crystal	symmetry	system	theory	result
chromium arsenide CrAs	P6<sub>3</sub>/mmc	(10-10)-oriented surface	r²SCAN	surface energy σ 1.38 J/m²
intermetallic TaAl	P4/mmm	(201)-oriented surface	r²SCAN	electron work function 4.25 eV
zirconium niobium carbide Zr<sub>2</sub>Nb<sub>2</sub>C<sub>3</sub>	C2/m	-	r2SCAN+rVV10	ρ 7.00 g cm⁻³; ΔE vs. competing phases -6 meV per atom; energy of cohesion 7.80 eV atom⁻¹; electronic density of states at the Fermi level N(E<sub>F</sub>) 0.30 per eV per atom
Hg<sub>2</sub>PbGeP<sub>4</sub>	I-4	temperature: 300	Boltzmann equation in PET-MAD, on a structure that the potential relaxed and DFT didn't	coherence fraction κ<sub>C</sub>/κ<sub>L</sub> at 300 K (MLIP, BTE) 2.09 %; four-phonon scattering fraction for heat-carrying phonons at 300 K (BTE, MLIP) 17.2 %; phonon mean free path at 50% cumulative lattice thermal conductivity at 300 K (BTE, machine-learning potential) 118.1 nm; aa component of the lattice thermal conductivity tensor at 300 K (phonon Boltzmann equation, ML interatomic potential) 2.92 W/mK; lattice contribution to the thermal conductivity along b at 300 K (Boltzmann transport, ML interatomic potential) 2.92 W/mK; lattice thermal conductivity along the c axis at 300 K (BTE, MLIP) 2.56 W/mK